Calculated properties

## NiPdZn2As2 in P-4m2, -1.5% uniaxial strain along [100]
PET-OMat-S (machine-learned potential) results
E(ε) − E(0): 0.800 meV/atom
σ (uniaxial, tension positive): -1.020 GPa

## Al2NP in Pmn2_1, No. 31, (001) plane strained biaxially by +1.5%
rMS-RPBEl results
E(ε) − E(0): 5.723 meV/atom
direction-averaged in-plane stress σip (positive for tension): 4.115 GPa